DFT results

lanthanum titanium aluminum oxide (La3TiAl2O9) in P-3m1, at 6 gigapascals
functional: r²SCAN
near-Fermi-level density of states (DOS, window half-width ≈ 0.4 eV): 0.234 states/eV per atom
degree of spin polarisation around EF: 80.12 %
maximum local spin moment: 0.693 μ_B

Fe-Co-Ni compound Fe2Co5Ni5 in C2/m, -0.5% biaxial strain parallel to (010)
functional: r²SCAN
near-Fermi-level density of states (DOS, window half-width ≈ 0.4 eV): 0.803 states/eV per atom
degree of spin polarisation around EF: -66.97 %
maximum local spin moment: 2.983 μ_B

Ni-Cu-In compound Ni5CuIn9 in P31m
functional: PBEsol
near-Fermi-level density of states (DOS, window half-width ≈ 0.4 eV): 0.302 states/eV per atom
isotropic shear modulus μ (Hill approximation): 53.38 GPa
VRH Young's modulus: 137.3 GPa
C11: 168.7 GPa
C12: 86.33 GPa
C13: 59.65 GPa

GaAl2N2As in P3m1
functional: HSE12s
near-Fermi-level density of states (DOS, window half-width ≈ 0.4 eV): 0.088 states/eV per atom

molybdenum nitride (MoN) in I4/mmm, in the unit cell of CrN
functional: r2SCAN+SOC
near-Fermi-level density of states (DOS, window half-width ≈ 0.4 eV): 0.628 states/eV per atom

Sn2Si5C6Ge in R3m, at 7.5 GPa
functional: r²SCAN
near-Fermi-level density of states (DOS, window half-width ≈ 0.4 eV): 0.090 states/eV per atom

YZrTiNi9 in R3m, +2% biaxial strain in the (0001) plane
functional: vdW-DF-C09
near-Fermi-level density of states (DOS, window half-width ≈ 0.4 eV): 1.118 states/eV per atom

Ti-Ru-Cu compound Ti3Ru2Cu in I4/mmm, I4/mmm site ordering, fraction of unlike pairs = 56%
functional: WC
near-Fermi-level density of states (DOS, window half-width ≈ 0.4 eV): 0.715 states/eV per atom